| Formula | System | Theory | Remark | Segregation energy relative to the film center (negative if favorable) [eV per Gd] |
|---|---|---|---|---|
| freestanding Hf0.5Zr0.5O2 membrane with (001) faces and 6 cation layers, derived from the monoclinic P21/c polymorph | Hf/Zr alternating planes, 2×1 cell, bare surfaces, 2 Gd_Hf and 1 V_O per 53 Å² cell, dopants in the surface cation layer of the face whose vacuum level was lower before doping | one-shot HSE06 on r2SCAN+rVV10 orbitals and geometries | the same calculation in r2SCAN+rVV10 missed its lab check | -0.736 |